Calculated properties

[r2SCAN] ordered CaGe₀.₅Si₀.₅N₂ (space group I4̄, No. 82): elastic constant (C11) = 334 GPa, elastic constant (C12) = 73.3 GPa, elastic constant (C13) = 105 GPa, elastic constant (C33) = 129 GPa, elastic constant (C44) = 104 GPa, elastic constant (C66) = 35.6 GPa
[r2SCAN] Sr₈Ga₃N₈ (space group C2/m, No. 12): elastic constant (C44) = 34.9 GPa, elastic constant (C55) = 31.4 GPa, elastic constant (C66) = 38.6 GPa, elastic constant (C15) = 10.8 GPa, elastic constant (C25) = -3.3 GPa, elastic constant (C35) = 4.8 GPa
[r2SCAN] Ag₂SbAsSe₄ (space group Imma, No. 74): elastic constant (C44) = 20.0 GPa, elastic constant (C55) = 19.7 GPa, elastic constant (C66) = 31.3 GPa
[r2SCAN] Hf3Co2Si3 (space group Cmcm): elastic constant (C44) = 105 GPa, elastic constant (C55) = 125 GPa, elastic constant (C66) = 136 GPa
[r2SCAN] Zr3TiSb2 (space group Immm): elastic constant (C44) = 34.8 GPa, elastic constant (C55) = 30.8 GPa, elastic constant (C66) = 106 GPa
[r2SCAN] LaY₂Si₄ (space group Immm, No. 71): elastic constant (C44) = 63.2 GPa, elastic constant (C55) = 53.5 GPa, elastic constant (C66) = 91.8 GPa
[r2SCAN] Sr2Ir2Si (space group C2/c): elastic constant (C44) = 34.1 GPa, elastic constant (C55) = 44.7 GPa, elastic constant (C66) = 43.2 GPa, elastic constant (C15) = -12.6 GPa, elastic constant (C25) = -1.3 GPa, elastic constant (C35) = -7.4 GPa
[r2SCAN] PdAl₅ (space group I4/mcm, No. 140): elastic constant (C11) = 183 GPa, elastic constant (C12) = 48.3 GPa, elastic constant (C13) = 56.9 GPa, elastic constant (C33) = 229 GPa, elastic constant (C44) = 45.0 GPa, elastic constant (C66) = 42.7 GPa